First-principles data

DD-PBE0 on HSE06 geometries gives Al-site Mg in theta-aluminium oxide (charge 0, spin 1/2, on the Al site with 6 O at a mean 1.93 Å, about C1 symmetry, nucleus: O with 2 Al at 1.83 to 1.96 Å and 1 Mg at 2.12 Å, with the most spin) (remark: HSE06, which gave the structure, may spread the hole too far) an isotropic hyperfine interaction with the oxygen-17 nucleus of -58.2 MHz, an anisotropic ¹⁷O hyperfine coupling constant b (A∥ = a + 2b) of -129 MHz, an eQV_zz/h at the ¹⁷O nucleus of -15.0 MHz and a N↑ − N↓ in the atom's Voronoi cell of 0.863 electrons. HSE06 gives Lu on Hf's site next to W on Hf's site in monoclinic HfO2 in P21/c (charge 0, spin 1/2, about C1 symmetry, nucleus: O with 1 W at 1.93 Å and 2 Hf at 2.15 to 2.17 Å, 1.93 Å from the atom with the most spin) an isotropic hyperfine interaction with the oxygen-17 nucleus of 3.66 MHz, an anisotropic ¹⁷O hyperfine coupling constant b (A∥ = a + 2b) of -5.64 MHz, a N↑ − N↓ in the atom's Voronoi cell of 0.029 electrons, a s contribution to the site's PAW-sphere spin magnetisation of -0.001 electrons and a site-projected net spin of p character (PAW sphere) of 0.001 electrons. HSE06 predicts that Ga-site Ti neighboring Ga-site Ge in monoclinic gallia (charge +1, spin 1/2, on the Ga site with 4 O at a mean 1.84 Å and the Ga site with 6 O at a mean 2.00 Å, about C1 symmetry, nucleus: O with 2 Ga at 1.82 to 1.94 Å and 1 Ti at 2.00 Å, 2.0 Å from the atom with the most spin) has an isotropic hyperfine interaction with the oxygen-17 nucleus of 5.21 MHz, an anisotropic ¹⁷O hyperfine coupling constant b (A∥ = a + 2b) of -2.29 MHz, an eQV_zz/h at the ¹⁷O nucleus of -4.05 MHz, an EFG asymmetry parameter η of 0.81, a N↑ − N↓ in the atom's Voronoi cell of 0.020 electrons and a s contribution to the site's PAW-sphere spin magnetisation of -0.001 electrons. HSE06 predicts that an O vacancy neighboring Zr-site Sr in baddeleyite (zirconium oxide) (charge -1, spin 1/2, on the O site with 3 Zr at a mean 2.09 Å, about C1 symmetry, nucleus: O with 4 Zr at 2.17 to 2.33 Å, 2.18 Å from the atom with the most spin) has an isotropic hyperfine interaction with the oxygen-17 nucleus of -11.8 MHz, an anisotropic ¹⁷O hyperfine coupling constant b (A∥ = a + 2b) of -4.75 MHz, an eQV_zz/h at the ¹⁷O nucleus of 0.60 MHz, an EFG asymmetry parameter η of 0.58, a N↑ − N↓ in the atom's Voronoi cell of 0.081 electrons and a s contribution to the site's PAW-sphere spin magnetisation of 0.001 electrons.